tetragonal Bi<sub>4</sub>Sn<sub>2</sub>CdBe (space group I-4)
functional: PBEsol+D3(BJ)
remark: doubtful: it includes the strain energy of another functional's geometry
ΔH<sub>f</sub>: 0.25 eV per atom

B2AsN (space group P-4m2), +1% biaxial strain in the (001) plane
functional: DFT-r2SCAN
E<sub>strain</sub>: 2.630 meV per atom
average in-plane stress (tensile positive): 4.347 GPa

low cristobalite (silicon dioxide)
functional: DFT-PBEsol
softest optical mode frequency at q = 0 (negative if unstable): 36.96 cm-1

CuAgBr2 (space group P-4m2)
functional: r2SCANh
remark: doubtful: it includes the strain energy of another functional's geometry
energy of mixing ΔE<sub>mix</sub> (reference states: CuBr and AgBr, both in space group F-43m): 6.871 meV per atom

Sn2Ge3Si3 (space group R3m)
functional: DFT-HSE06
V/N: 24.6 Å³ per atom

tetragonal Li<sub>3</sub>Ti<sub>2</sub>Hf (space group P4/mmm)
functional: DFT-PBEsol
N(E) within ~0.2 eV of E<sub>F</sub>: 1.194 states/eV per atom
near-E<sub>F</sub> spin polarization: -9.01 %
maximum local spin moment: 0.323 μB

B2 VRu (space group Pm-3m), -3% biaxial strain in the (111) plane
functional: HISS
calculated bandgap energy: 0.00 eV
measured: unstrained VRu (CsCl type, Pm-3m): band gap 0 eV (a metal, no gap)

orthorhombic ZrSSe (space group Pmn2<sub>1</sub>)
functional: r2SCAN+rVV10
softest optical mode frequency at q = 0 (negative if unstable): 18.18 cm-1

rock-salt gallium(III) nitride (space group Fm-3m), +3% biaxial strain in the (110) plane
functional: DFT (LDA)
E<sub>strain</sub>: 27.56 meV per atom
average in-plane stress (tensile positive): 14.90 GPa

orthorhombic GeH<sub>3</sub>Cl (germyl chloride) (space group Cmc2<sub>1</sub>), at 1.5 GPa
functional: rev-vdW-DF2
remark: without LO-TO splitting
maximum zone-center phonon frequency (no LO-TO splitting): 2139 cm-1

monoclinic ordered Si<sub>0.25</sub>Ge<sub>0.75</sub>O<sub>2</sub> (space group C2)
functional: DFT-HSE06
remark: doubtful: it includes the strain energy of another functional's geometry
energy of mixing ΔE<sub>mix</sub> (reference states: SiO<sub>2</sub> and GeO<sub>2</sub>, both in space group P41212): 5.518 meV per atom

orthorhombic AgSbSe<sub>2</sub>S (space group Cmc2<sub>1</sub>)
functional: DFT-r2SCAN
V/N: 24.4 Å³ per atom

hexagonal AuCaAs (space group P-6m2)
functional: DFT-HSE06
calculated bandgap energy: 0.00 eV

tetragonal PtWGe (space group P4/nmm)
functional: HISS+SOC
N(E) within ~0.2 eV of E<sub>F</sub>: 0.482 states/eV per atom

orthorhombic Mg<sub>2</sub>SnO<sub>4</sub> (magnesium orthostannate) (space group Cmc2<sub>1</sub>)
functional: rigid-ion Morse (force field)
V/N: 10.8 Å³ per atom

V2W (space group I4/mmm)
functional: DFT-HSE06
N(E) within ~0.2 eV of E<sub>F</sub>: 0.966 states/eV per atom
average v<sub>F</sub>: 5.041 10⁵ m/s

tetragonal ordered ZnSe<sub>0.5</sub>Te<sub>0.5</sub> (space group I-42d)
functional: DFT-PBEsol
V/N: 25.1 Å³ per atom

orthorhombic Cu<sub>2</sub>Sn<sub>3</sub>Al (space group Fmm2), -2.4% uniaxial strain along [010]
functional: MACE-MPA-0 (machine-learned potential)
E<sub>strain</sub>: 1.842 meV per atom
tension-positive uniaxial stress: -1.230 GPa

BeZn2Te3 (space group Imm2)
functional: optPBE-vdW
V/N: 27.5 Å³ per atom

rhombohedral Ca<sub>4</sub>N<sub>2</sub>HI (space group R-3m)
functional: PBEsol+D3
V/N: 18.3 Å³ per atom

rhombohedral RhRbCs<sub>2</sub>F<sub>6</sub> (space group R-3)
functional: DFT (LDA)
bulk modulus K: 49 GPa

orthorhombic ordered BaZn<sub>2</sub>AlSi<sub>0.5</sub>Ge<sub>0.5</sub> (space group Amm2), -2.25% uniaxial strain along [001]
functional: DFT-PBEsol
softest optical mode frequency at q = 0 (negative if unstable): 50.24 cm-1

Ag3InGa2O6 (space group C2/m)
functional: OFR2
remark: doubtful
orientationally averaged effective hole mass (harmonic average): 0.698 m_e

monoclinic ordered Mg<sub>0.5</sub>Zn<sub>0.5</sub>Se<sub>0.75</sub>Te<sub>0.25</sub> (space group Pm)
functional: mBJ
electron band mass: 0.22 m_e

trigonal Sn<sub>3</sub>S<sub>2</sub>Se<sub>4</sub> (space group P3m1), +1% uniaxial strain along [0001]
functional: DD-RSH-CAM
calculated bandgap energy: 1.50 eV

CsHSe (space group P21/m)
functional: DFT-HSE06
ΔH<sub>f</sub>: -0.80 eV per atom
measured: CsHSe (Pm-3m): formation enthalpy -36.7 kcal/mol, or -0.53 eV/atom (298 K)

tetragonal TaZrC<sub>2</sub> (space group P4mm)
functional: WC
N(E) within ~0.4 eV of E<sub>F</sub>: 0.280 states/eV per atom

rhombohedral Ga<sub>4</sub>CdP<sub>4</sub>Se (space group R3m), +5.4% shear strain between [1-100] and [11-20]
functional: CHGNet 0.3.0+D3(BJ) (machine-learned potential)
E<sub>strain</sub>: 2.363 meV per atom
stress in shear: 0.587 GPa

rhombohedral Pt<sub>3</sub>ZnY<sub>2</sub> (space group R-3m)
functional: rVV10
N(E) within ~0.2 eV of E<sub>F</sub>: 0.494 states/eV per atom

In2BNP2 (space group Cm)
functional: SCAN+rVV10
V/N: 16.9 Å³ per atom

tetragonal ZnPd<sub>3</sub>Fe<sub>2</sub> (space group P4/mmm)
functional: DFT-PBEsol
net magnetic moment μ: 1.10 μB per atom

Sc3Au2Zn (space group P4/mmm)
functional: AM05
V/N: 18.6 Å³ per atom